Computed values

ordered Al2.5Ga1.5CO4 (P1) was studied in HSE06@PBE, where its calculated bandgap energy equals 4.78 eV.
the (11-20) ordered ZnSe0.4Te0.6 surface (R3m) (slab thickness = 8.5 Å) was studied in WC, where its calculated bandgap energy equals 1.90 eV.
Within DFT-PBEsol, the (0 1 0) Au3Ag surface (C2/m) (slab thickness = 4.3 Å) is found to have a calculated bandgap energy of 0.00 eV.
Within rVV10, WCo2 (Fd-3m) is found to have a calculated bandgap energy of 0.00 eV.
Within PBE0, β-anhydrous magnesium chloride (P-3m1) is found to have a calculated bandgap energy of 7.69 eV. Experiment gives MgCl2 (R-3m) a band gap of 9.2 eV.
ordered Pd2Ge0.5Si0.5 (P-6) was studied in DFT-PBEsol, where its calculated bandgap energy equals 0.00 eV.
GeCSi10 (Cm) was studied in DFT-PBE, where its calculated bandgap energy equals 0.33 eV.
Within DFT-PBEsol, a thin (100)-oriented layer of LaFeSi (approximately 8 Å thick, indexed in the ordered unit cell, with Y on the outermost La sites) is found to have a calculated bandgap energy of 0.00 eV.
Cs5Rb6NaO12 (Pmm2) was studied in DFT (r2SCAN), where its calculated bandgap energy equals 1.71 eV.
The (11-20) surface of VMoN2 (P-6m2) (5.7 Å film) was studied in DFT (LDA), where its calculated bandgap energy equals 0.00 eV.
Within DFT (r2SCAN), the (10-10) surface plane of cadmoselite (cadmium(II) selenide) (slab thickness = 11.4 Å) is found to have a calculated bandgap energy of 1.57 eV. When bulk CdSe (α, P63mc) is measured, the band gap is 1.74 eV (298 K).
Hf2TiN2 (P2/m) was studied in DFT (LDA), where its calculated bandgap energy equals 0.00 eV.
Within DFT-PBE, zinc-blende GeC (F-43m) is found to have a calculated bandgap energy of 1.64 eV.
the (0 0 1) rock salt cadmium monoxide surface (slab thickness = 9.4 Å) was studied in hybrid DFT (HSE06), where its calculated bandgap energy equals 1.03 eV. Measurements on bulk CdO (rocksalt, Fm-3m) find a band gap of 0.84 eV (300 K, indirect).
Within HSE06@PBE, SnSi2O6 (C2) is found to have a calculated bandgap energy of 5.22 eV.
A 2D sheet of ordered AsSbSe0.5Te0.5S2 was studied in HSE06@PBE, where its calculated bandgap energy equals 1.03 eV.
the (1 0 0) Li2PbGeS4 surface (I-42m) (slab thickness = 16.2 Å) was studied in DFT-PBEsol, where its calculated bandgap energy equals 1.91 eV. Experimentally, bulk Li2PbGeS4 (tetragonal, I-42m) has a band gap of 2.41 eV.
the (1 1 0) YScN2 surface (P4/mmm) (slab thickness = 7.0 Å) was studied in DFT-PBEsol (remark: doubtful: the gap is so narrow that the bands may be crossed or inverted), where its calculated bandgap energy equals 0.04 eV.
ordered Si0.875Ge0.125 (P-43m) was studied in mBJ, where its calculated bandgap energy equals 1.12 eV.
the (1 1 0) zircon-type BNbO4 surface (slab thickness = 8.9 Å) was studied in PBE0@PBE, where its calculated bandgap energy equals 5.37 eV.
Within DFT (r2SCAN), the (0 1 0) NiCu2 surface (Immm) (slab thickness = 10.6 Å) is found to have a calculated bandgap energy of 0.00 eV.
the (11-20) VSnH surface (P-6m2) (slab thickness = 4.9 Å) was studied in revPBE, where its calculated bandgap energy equals 0.00 eV.
BiSbBr6 (C2) was studied in revPBE+D3(BJ), where its calculated bandgap energy equals 2.35 eV.
the (1 1 0) MnSb4 surface (C2/m) (slab thickness = 3.9 Å) was studied in RPBE, where its calculated bandgap energy equals 0.00 eV.